DFT results

When Mn5Ge3 [#193] is calculated with DFT (r2SCAN), the number of electrons in occupied 3d states per Mn atom is 5.8, the mean energy of the filled manganese 3d states measured from the Fermi level is -2.59 eV, the number of electrons in occupied 4s states per Ge atom is 1.5, the mean energy of the filled germanium 4s states measured from the Fermi level is -9.74 eV, the number of electrons in occupied 4p states per Ge atom is 3.3 and the mean energy of the filled germanium 4p states measured from the Fermi level is -4.12 eV.